Calculated properties

Calculations on the Ta(C2H5)(CH3)3Cl + Zn(C2H5)2 → Ta(C2H5)2(CH3)3 + Zn(C2H5)Cl TS (ligand exchange, gas phase) (on the S = 0 spin surface) with ωB97X-D3(BJ) yield a Ta-Cl distance (breaking bond) of 2.84 Å, a Ta-Cl Mayer bond order (breaking bond) of 0.27, a Zn-C distance (breaking bond) of 2.82 Å, a Zn-C Mayer bond order (breaking bond) of 0.09, a Ta-C distance (forming bond) of 2.22 Å and a Ta-C Mayer bond order (forming bond) of 1.00.
With ωB97X-D3(BJ), we obtain for the gas-phase reaction Ta(OH)3Cl2 + H2O → Ta(OH)4Cl + HCl a Ta-Cl distance (reacting bond in the first reactant) of 2.40 Å, a Ta-Cl Mayer bond order (reacting bond in the first reactant) of 0.95, a Hirshfeld charge on the Ta in the first reactant of 0.80 e, a H-O distance (reacting bond in the second reactant) of 0.96 Å and a H-O Mayer bond order (reacting bond in the second reactant) of 1.00.